DFT results

When ZnS (β, zincblende, F-43m) is measured, the band gap is 3.84 eV. HSE06+D3(BJ) predicts that zinc sulphide (ZnS) (P6_222) has a calculated band gap of 2.91 eV.